DFT results

spinel HgIn2S4 by DFT (PBE) -> harmonic average of the effective mass of holes over crystal directions 0.865 m₀
Sb2STe2, 2D sheet by DFT (PBE) -> valence band maximum below the vacuum level 5.21 eV